With DFT-PBEsol, we obtain for Mo3Ga (Pm-3n) (on the lattice of V3Ga) a density of states within about 0.2 eV of the Fermi level of 0.347 states/eV per atom.
Calculations on AuZn (R-3m) with DFT (LDA) yield a density of states within about 0.2 eV of the Fermi level of 0.304 states/eV per atom and a mean Fermi velocity of 10.72 10⁵ m/s.